Computed values

At the MACE-MPA-0 (machine-learned potential) level, Sn$_{5}$GeS$_{2}$Se$_{2}$Te$_{2}$ [Cm] (remark: doubtful: the cell and its end members may not have kept one structure) shows a mixing enthalpy with respect to Cm Ge$_{3}$SSeTe and Cm Sn$_{3}$SSeTe of 10.94 meV per atom.